Ti2Sn in P63/mmc (at 600 K) was studied in DFT-r2SCAN, where its median phonon mean free path for heat conduction equals 14 nm, its median phonon group velocity (heat-carrying modes) equals 3.0 km s⁻¹ and its τ_median of heat-conducting phonons equals 4.4 ps.
orthorhombic Cs2VO8P2 in Pnma, no. 62 was studied in r2SCAN+U and HSE06, where its static dielectric constant equals 6.3.
Within r2SCAN + spin-orbit coupling, cubic GaIn3P4 in P-43m, no. 215 is found to have an intrinsic S at T = 900 K (DOS scattering model) of -628 μV K⁻¹.
Within DFT-r2SCAN, Mg3Al2N4 in C2/c (at 600 K) is found to have a frequency ω at which the normalized cumulative κ_L of 100 nm grains reaches 50% of 121 1/cm and a frequency ω at which the normalized cumulative κ_L of 100 nm grains reaches 90% of 397 1/cm.